compound  space group  case  functional  vacuum work function [eV]
orthorhombic La-In-Bi compound La2InBi5  Cmmm  (221)-oriented surface, LaBi-terminated, with InBi3 beneath  r2SCAN+rVV10  4.0
monoclinic gold tin arsenide (AuSnAs)  C2  (001)-oriented surface, Sn-terminated, with Au beneath  r2SCAN+rVV10  4.3
monoclinic tin molybdenum oxide (SnMoO2)  C2/m  (001)-oriented surface, O-terminated, with Mo beneath  r2SCAN+rVV10  5.9
tetragonal Sc-Ru-Zn compound Sc3RuZn2  P4/mmm  (001)-oriented surface, Zn-terminated, with Sc and Zn beneath  r2SCAN  4.2
tetragonal iron silicide (Fe7Si)  I4/mmm  (001)-oriented surface, FeSi-terminated, with 2 Fe beneath  r2SCAN  3.8
hexagonal iron niobium sulfide (FeNb3S6)  P6322  (10-10)-oriented surface, Nb2S4-terminated, with FeNb2S4 beneath  r2SCAN  4.4
rhombohedral Zr-Ti-Zn compound Zr3TiZn8  R3m  (01-12)-oriented surface, ZrTi-terminated, with 2 Zn beneath  r2SCAN  3.8
orthorhombic Y4GeSi3  Pmm2  (001)-oriented surface, Y-terminated, with Ge beneath  r2SCAN  2.4
tetragonal Nd-Fe-Al compound NdFe4Al8  I4/mmm  (110)-oriented surface, terminated by half a layer of Al, with NdFe2 beneath  r2SCAN  3.9
orthorhombic Fe-Co compound Fe7Co  Immm  (001)-oriented surface, terminated by 2 Fe, with FeCo beneath  r2SCAN  4.9
monoclinic Y6P5Se  C2/m  (010)-oriented surface, Y2P2-terminated, with Y2P2 beneath  r2SCAN  3.5
La4NiSi3  Pmm2  (010) surface, ending in La2NiSi over La2Si2  r2SCAN  3.2